Calculated properties

DFT (PBEsol) gives tin-site antimony (SbSn) (8-fold site) in Hf₅Sn₄ (P6₃/mcm) (1-in-16 replacement) a density of states within about 0.4 eV of the Fermi level of 0.492 states/eV per atom.
r2SCAN meta-GGA gives TaVN (Cm) a density of states within about 0.4 eV of the Fermi level of 0.495 states/eV per atom.
DFT (PBEsol) gives V3S4 (P63/m) a density of states within about 0.4 eV of the Fermi level of 0.565 states/eV per atom.
DFT (PBEsol) predicts that Ta₅C₂N₃ (P6̄m2) has a density of states within about 0.4 eV of the Fermi level of 0.433 states/eV per atom.
r²SCAN+SOC gives Hf substituting for Zr (site 1 of 2) in Zr3TiN4 (I4/mmm) (8.33% Hf) a density of states within about 0.4 eV of the Fermi level of 0.390 states/eV per atom.
DFT (PBEsol) predicts that VMo₃N₄ (P6̄m2) has a density of states within about 0.4 eV of the Fermi level of 0.509 states/eV per atom and an energy of mixing from MoN and VN in the P-6m2 structure of -11.89 meV/atom.
r2SCAN meta-GGA gives AgAu₅Zn₃Ga₆ (P6̄2m) (closely spaced dopants) a density of states within about 0.4 eV of the Fermi level of 0.344 states/eV per atom and an interaction energy of the pair (negative for attraction) of 0.048 eV.
DFT-LDA gives yttrium-site bismuth (BiY) (12-fold site) in Y₈Te (P6̄2m) (1-in-24 replacement) a density of states within about 0.4 eV of the Fermi level of 1.252 states/eV per atom.
WC gives CrRu₂Zn (P4/mmm) a density of states within about 0.4 eV of the Fermi level of 0.888 states/eV per atom.
EV93 gives tellurium-site selenium (SeTe) (8-fold site) in Ni₆GeTe₂ (I4mm) (1-in-8 replacement) a density of states within about 0.4 eV of the Fermi level of 0.687 states/eV per atom.
r²SCAN+SOC gives lanthanum-site barium (BaLa) (14-fold site) in LaRhSn₂ (C2/m) (1-in-8 replacement) a density of states within about 0.4 eV of the Fermi level of 0.488 states/eV per atom.
r2SCAN meta-GGA predicts that MgHfZr₃N₅ (Cm) has a density of states within about 0.4 eV of the Fermi level of 0.212 states/eV per atom and an energy of mixing from MgHf4N5 and MgZr4N5 in the I4/m structure of -1.372 meV/atom.